DFT results

When the reaction Ru(CH3C(CH)C(CH2)CH3)(CO)3* → Ru(CO)3* + CH3C(CH)C(CH2)CH3* on Ru(10-15) is calculated with harmonic transition-state theory on r2SCAN+rVV10//rev-vdW-DF2 (remark: the same calculation in rev-vdW-DF2 missed its lab check on barriers), the 200 °C forward rate constant, log10(k/s⁻¹) is 7.8, the 300 °C forward rate constant, log10(k/s⁻¹) is 8.7, the 400 °C forward rate constant, log10(k/s⁻¹) is 9.3 and the log₁₀(k_−1/s⁻¹), reverse step, per site with θ = 1 for each reacting adsorbate, T = 300 °C is 6.5.

When the CHC* + O* → C2* + OH* step on the (110) surface of Mo is calculated with harmonic transition-state theory on rev-vdW-DF2 (remark: this method missed its lab check on barriers), the log10 of the forward rate constant in s⁻¹ at 200 °C, per site at unit coverages is -3.7, the log10 of the forward rate constant in s⁻¹ at 300 °C, per site at unit coverages is -0.8, the log10 of the forward rate constant in s⁻¹ at 400 °C, per site at unit coverages is 1.3 and the log₁₀(k_−1/s⁻¹), reverse step, per site with θ = 1 for each reacting adsorbate, T = 300 °C is 7.7.